Computed values

Formula, System, Theory, Remark, Result
O segregant at the N-terminated Mo(110)/TiN(111) coincidence interface, "interfacial solute density of one atom per 0.98 nm², 14:13 surface cells in coincidence at 0.8°, TiN side strained by 0.2% and -2.7%", DFT-r2SCAN, "not checked against measurements; an idealized interface, with no sites tried inside the TiN; the fracture surfaces are metastable", "E_seg^FS, interstitial solute from bulk Mo to the TiN fracture surface (negative = bound) -0.41 eV"
N solute at the Σ11 (113)/[1-10] symmetrical tilt grain boundary of bcc Mo, A = 0.99 nm² per solute, DFT-r2SCAN, not checked against measurements, "free surface segregation energy of an interstitial solute relative to bulk Mo, solute left in place on cleaving (< 0 when bound) -2.20 eV"